Compound, Case, Theory, Remark, Result
Mo(110) (clean surface), "full inhibitor layer of 1-octanethiol (bound by OctSH → C8H17S* + ½ H2), supercell area 1.54 nm², surface density 5.9 molecules per nm²", rev-vdW-DF2//r2SCAN+rVV10, r2SCAN+rVV10 missed its lab check on layers' densities and losses, mean ΔEr per molecule -2.85 eV; ΔE_rxn for re-adsorbing the most weakly bound molecule -3.18 eV
"hydroxylated α-cristobalite SiO₂(101) (single silanols, 4.9 OH/nm²)", "O atom (in C5H14InO; bonded to H, C and In; accepting an H bond from O, donating an H bond to O) of reacted InMe2(OiPr) (turned into C5H14InO (with H from the slab, on O)), surface coverage 0.61 nm⁻²", r2SCAN on r2SCAN+rVV10 geometries, other products may be lower, "O Bader charge (ground state) -1.24 e; QTAIM charge of O in the presence of the core hole, including the hole's charge -0.76 e; number of electrons gained by the adsorbate on core-hole formation from Bader analysis, which overestimates the charge transfer 0.11"
"a 2-atom Ta cluster on 4H-SiC(0001), with one H on each top Si atom", "lowest form found, including any reaction with the surface", r2SCAN+rVV10, "it reacts with the surface, and a lower structure may well be missing", "minimum Ta–Ta distance within the cluster 2.45 Å; shortest distance to a surface H atom 1.78 Å; overall charge state of the cluster from Bader charge analysis 2.27 e; total Hirshfeld spin moment of the cluster 0.0 μ_B; binding energy of the cluster to the surface, relative to the free cluster in the same frozen geometry (positive if bound) 6.24 eV"
amorphous Si3N4 with 4.3 NH2 and 4.3 NH per nm², "reaction N-H* + Ru(EtCp)2 → N-Ru(EtCp)* + EtCpH (Ru(EtCp)2 = bis(ethylcyclopentadienyl)ruthenium) at a full inhibitor layer of butanal (bound by butanal → C4H8O*; 0.9 per nm²), 1.16 nm² cell, gas at 10 Pa", transition-state theory on r2SCAN+rVV10, not checked against measurements; its edge-sharing tetrahedra may be unusually reactive; one patch of a glass that a learned potential made; the slab has a lower form; with estimated vibrations, "log10 of the net rate per site in s⁻¹ at 150 °C, ignoring competing reactions -18.8; log10 of the net rate per site in s⁻¹ at 250 °C, ignoring competing reactions -15.5; log10 of the net rate per site in s⁻¹ at 350 °C, ignoring competing reactions -13.2"